DFT results

- amorphous InGaZnO_x (In/Ga/Zn molar ratio 3/2/1), O atom (bonded to 3 In; 3.49 Å from the defect) at an O vacancy (charge +2; the missing O was bonded to 2 In, 1 Ga and 1 Zn; nearest metals Zn at 2.5 Å, In at 2.8 Å, Ga at 2.8 Å, In at 3.3 Å and In at 3.5 Å): r2SCAN (remark: not checked against measurements; a learned potential made the glass; includes a lasting rearrangement of the glass; without the cell's charged background, about 0.2 eV higher per unit of positive charge; with the core hole its sign may differ) initial-state O 1s binding-energy shift (relative to its element's mean in the defect-free film) -0.19 eV, initial-state O 1s binding-energy shift (relative to the same atom without the defect) 0.10 eV
- amorphous-phase InGaZnO₄, O atom (bonded to 2 Ga and 2 Zn; 3.42 Å from the defect) at an O vacancy holding two H (charge +2; as one H on metal and a hydroxyl; the missing O was bonded to 2 Ga and 1 Zn; nearest metals Ga at 2.0 Å, Zn at 2.1 Å, Ga at 2.5 Å, Ga at 3.1 Å and In at 3.4 Å): r2SCAN (remark: not checked against measurements; a learned potential made the glass; without the cell's charged background, about 0.2 eV higher per unit of positive charge; with the core hole its sign may differ) initial-state O 1s binding-energy shift (relative to its element's mean in the defect-free film) 0.99 eV, initial-state O 1s binding-energy shift (relative to the same atom without the defect) 0.29 eV